Simulation summary

Task: estimate the r2SCAN ΔSCF on r2SCAN+rVV10 geometries result for a surface C atom (bonded to 3 H, and to O of the adsorbate; 0.5 Å above the adsorbate-free surface's top heavy atom) beside reacted O2 (turned into CH3O2 (with CH3 from the slab, on Si)) on amorphous SiO₂ bearing 4.1 silicon-bound CH₃ groups per square nanometer (θ = 0.69 nm⁻²) (remark: its lab check passed, but had no case like this; one small patch, and a learned potential made the glass; other products may be lower).
Answer: E_B(C 1s) (adsorbate-free surface E_vac = 0, calibrated to one experimental line) 291.83 eV